At the PBEsol level, substitutional Sn on the Al site at the Σ3 (111)[11̄0] symmetric tilt grain boundary of CsCl-type NiAl (solute coverage of one atom per 0.57 nm²) (remark: not checked against measurements) shows a minimum segregation energy over all sites, relative to a substitutional site in bulk NiAl (negative if bound) of -0.82 eV.